First-principles data

[a mean-field microkinetic model on RPBE//rev-vdW-DF2 (worse than guessing on published processes)] deposition of ruthenium on Ru(0001) by thermal ALD cycles of Ru(CH2CHCH2)2(1,5-C8H12)/HCHO, doses: 10 Pa for 2 s then 100 Pa for 10 s, with 5 s purges, cod: 1,5-cyclooctadiene (remark: this model missed its lab check; the model has no sink for the precursor's carbon, so any that stays limits growth; no growth of Ru; that may be false, as this functional puts deposition too far uphill): net Ru deposition per ALD cycle at 200 °C = 0.00 atoms/nm²